DFT results

compound, symmetry, case, method, calculated bandgap [eV]
tetragonal ZrW₂CrN₂, P4mm, -, OFR2, 0.00
rhombohedral Sc₄Ir₂Si(11-20), R-3m, 11.3 Å thick film, HSE06, 0.00
tetragonal SrIr₂As₂(100), I4/mmm, 4.0 Å thick film, HSE06, 0.00
orthorhombic WPt₆Cu₅, Cmmm, -, r2SCAN, 0.00
rhombohedral KScSe₂, R3m, -, HSE12s, 2.53
orthorhombic Ca₃Zn(010), Pnma, 5.0 Å thick film, PBEsol, 0.00
Y3Co2, -, "(0001) film, about 12 Å thick, with La for the outermost Y", HSEsol, 0.00
monoclinic Hf₃S₂Se₃Te, Cm, "atomically thin sheet, 2-layer stack", r2SCAN+SOC, 0.33